Calculated properties

Calculations on GeSi17C18 (Pm) with HSE06+D3 yield a theoretical VBM–CBM gap of 3.03 eV.

Calculations on Pd7Se2 (P2_1/c) with HSE yield a theoretical VBM–CBM gap of 0.00 eV.

With DD-r2SCANH, we obtain for Li3Mg2Be2Al3S10 (P2_1) a theoretical VBM–CBM gap of 6.15 eV.

With r²SCAN, we obtain for ScNi4Si (P-6m2) a theoretical VBM–CBM gap of 0.00 eV.

Calculations on BaBeO2 (Cmce) (start: r²SCAN) with GW (G0W0 from r2SCAN) yield a theoretical VBM–CBM gap of 6.39 eV.

With r²SCAN, we obtain for SrPa2O6 (P-31m) a theoretical VBM–CBM gap of 3.54 eV.

Calculations on HfTaIr6 (Fm-3m) with r²SCAN yield a theoretical VBM–CBM gap of 0.00 eV.

Calculations on hafnon (hafnium(IV) silicate) with DD-r2SCANH with spin-orbit coupling yield a theoretical VBM–CBM gap of 8.62 eV. Experimentally, HfSiO4 (amorphous) has a band gap of 6.0 eV.

With HSE, we obtain for TlSbO2 (C2/c) a theoretical VBM–CBM gap of 2.15 eV.

With evGW0, we obtain for α-aluminum trifluoride (R-3c) a theoretical VBM–CBM gap of 14.30 eV. As measured, it has a band gap of 11.0 eV (approximate value).

With HSE, we obtain for Na2Li2Mg2Sn6B9N9Se16 (P-6m2) a theoretical VBM–CBM gap of 1.23 eV.

With HSE, we obtain for Cu4GeSe4 (R3m) a theoretical VBM–CBM gap of 0.00 eV.